Calculated properties

At the HSE06 level, a Si_Al-Y_Al pair in aluminium nitride (charge 0, spin 1/2, about C1 symmetry, nucleus: N with 1 Si at 1.82 Å and 3 Al at 1.90 to 1.93 Å, 1.82 Å from the atom with the most spin) shows a p contribution to the site's PAW-sphere spin magnetisation of 0.020 electrons.

According to r2SCAN on r2SCAN+rVV10 geometries, a surface O atom (bonded to H and 3 La; 0.4 Å above the adsorbate-free surface's top heavy atom) beside reacted acetylacetone (enol) (split into C5H7O2 (on La) and H (on O)) on bare hexagonal La2O3(0001) (coverage 0.83 per nm²) (remark: other products may be lower; a little less sure, as it converged slowly) has a Q_Bader of O (final state, incl. core-hole charge) of -0.84 e.